Computed values

According to GGA-PBEsol, A15 AuNb3 (-1.5% biaxial strain in the (111) plane) has a near-Fermi-level density of states (DOS, window half-width ≈ 0.2 eV) of 1.374 states/eV per atom, an E_strained − E_unstrained of 4.978 meV/atom and a mean in-plane normal stress in the tension-positive convention of -3.217 GPa. According to AM05, Ag2SnSbSe4 (space group P2/m) has a near-Fermi-level density of states (DOS, window half-width ≈ 0.2 eV) of 0.225 states/eV per atom. At the HSE level, Pt2Cu7 (space group Immm) shows a near-Fermi-level density of states (DOS, window half-width ≈ 0.2 eV) of 0.315 states/eV per atom. According to SCAN+rVV10, dihafnium sulfide (space group #194) (-0.8% uniaxial strain along [1-100]) (remark: doubtful) has a near-Fermi-level density of states (DOS, window half-width ≈ 0.2 eV) of 0.442 states/eV per atom. At the SCAN+rVV10 level, NiPd2Ta (space group #139) shows a near-Fermi-level density of states (DOS, window half-width ≈ 0.2 eV) of 0.360 states/eV per atom and an avg. Fermi velocity v_F of 4.925 10⁵ m/s. At the GGA-PBEsol level, Cr2Sc2CSi2 (space group #12) (+3% uniaxial strain along [001], other dimensions held) shows a near-Fermi-level density of states (DOS, window half-width ≈ 0.2 eV) of 0.403 states/eV per atom, an E_strained − E_unstrained of 8.794 meV/atom and a uniaxial stress (+ tensile, − compressive) of 6.647 GPa. According to r²SCAN, Sn2Sc6C (space group #164) (on the lattice of Sc6Sn2O) (remark: doubtful: the average over energy may be far from the value at the Fermi level itself, and can even change the other way) has a near-Fermi-level density of states (DOS, window half-width ≈ 0.2 eV) of 1.154 states/eV per atom. At the r²SCAN level, copper monoxide (space group #131) shows a near-Fermi-level density of states (DOS, window half-width ≈ 0.2 eV) of 0.538 states/eV per atom and an avg. Fermi velocity v_F of 3.070 10⁵ m/s. At the LDA (VWN) level, UFe2P2 (space group P4/nmm) (+1.5% biaxial strain in the (001) plane) shows a near-Fermi-level density of states (DOS, window half-width ≈ 0.2 eV) of 1.377 states/eV per atom and a maximum local spin moment of 0.000 μB. According to AM05, MoPd3Rh5 (space group Imm2) has a near-Fermi-level density of states (DOS, window half-width ≈ 0.2 eV) of 1.041 states/eV per atom. According to TPSS, Hg4CdSe2Te3 (space group #12) has a near-Fermi-level density of states (DOS, window half-width ≈ 0.2 eV) of 0.441 states/eV per atom. According to rev-vdW-DF2, Pt3TeSe5 (space group R3) has a near-Fermi-level density of states (DOS, window half-width ≈ 0.2 eV) of 0.305 states/eV per atom. At the DFT-LDA level, ZrHfSbP (space group #187) (on the lattice of HfZrAsP) shows a near-Fermi-level density of states (DOS, window half-width ≈ 0.2 eV) of 0.203 states/eV per atom. According to OFR2, Ta5V3 (space group #123) has a near-Fermi-level density of states (DOS, window half-width ≈ 0.2 eV) of 1.635 states/eV per atom. According to GGA-PBEsol, CaCuAs (space group P4/nmm) has a near-Fermi-level density of states (DOS, window half-width ≈ 0.2 eV) of 0.115 states/eV per atom and a structural energy difference relative to the P63/mmc form of 64.67 meV/atom. According to SCAN+rVV10, Al5TaTi4 (space group #123) (-1.6% biaxial strain in the (001) plane) has a near-Fermi-level density of states (DOS, window half-width ≈ 0.2 eV) of 0.675 states/eV per atom. At the DFT-LDA level, plutonium diselenide (space group #129) (+0.5% biaxial strain in the (001) plane) shows a near-Fermi-level density of states (DOS, window half-width ≈ 0.2 eV) of 2.284 states/eV per atom, a spin polarization around the Fermi energy of 93.07 % and a maximum local spin moment of 4.831 μB. At the GGA-PBEsol level, Sn5Ge2Si3 (space group R3m) shows a near-Fermi-level density of states (DOS, window half-width ≈ 0.2 eV) of 0.101 states/eV per atom. At the AM05 level, Co2InAsP (space group #42) (on the lattice of MgCo2AsP) shows a near-Fermi-level density of states (DOS, window half-width ≈ 0.2 eV) of 0.704 states/eV per atom. According to HSE, GaZr5HfSb2 (space group #38) (-3% biaxial strain in the (001) plane, other dimensions held) has a near-Fermi-level density of states (DOS, window half-width ≈ 0.2 eV) of 0.249 states/eV per atom, an E_strained − E_unstrained of 36.84 meV/atom and a mean in-plane normal stress in the tension-positive convention of -9.706 GPa. According to r2SCAN+SOC, RuV5Ge2 (space group #115) (-2.4% uniaxial strain along [100], other dimensions held) has a near-Fermi-level density of states (DOS, window half-width ≈ 0.2 eV) of 0.508 states/eV per atom, an E_strained − E_unstrained of 9.815 meV/atom and a uniaxial stress (+ tensile, − compressive) of -10.31 GPa. At the r²SCAN level, niobium gallium carbide MAX phase (space group #194) (+1.6% uniaxial strain along [11-20]) shows a near-Fermi-level density of states (DOS, window half-width ≈ 0.2 eV) of 0.430 states/eV per atom, an E_strained − E_unstrained of 2.786 meV/atom and a uniaxial stress (+ tensile, − compressive) of 3.845 GPa. At the GGA-PBEsol level, PdIr2Si2 (space group #127) shows a near-Fermi-level density of states (DOS, window half-width ≈ 0.2 eV) of 0.335 states/eV per atom. At the GGA-PBEsol level, Pb4SO3 (space group #215) shows a near-Fermi-level density of states (DOS, window half-width ≈ 0.2 eV) of 0.214 states/eV per atom.